First-principles data

With rev-vdW-DF2//r2SCAN+rVV10, we obtain for the reaction Si2H6(g) + H* → SiH3* + SiH4(g) (exchange with a surface group; the molecule's Si atom gives one of its own H atoms to the leaving group, and takes the surface's) at a surface Si atom that is rebonded to a step on hydrogen-covered silicon (001)-2×1 surface containing rebonded SB steps (4.73 nm² surface cell) (remark: not checked against measurements) a binding energy before reaction (negative if bound) of -0.39 eV, an energy of reaction between isolated reactants and isolated products of -0.32 eV, an energy of the adsorbed products relative to the separated reactants, before desorption of -0.53 eV and a product desorption energy of 0.21 eV.

With ωB97M-V//ωB97X-D3(BJ), we obtain for gaseous RhH (name: rhodium monohydride) an energy change on structural relaxation of the cation after vertical ionization of -0.06 eV and an energy change of the anion on relaxation from the neutral geometry of 0.00 eV.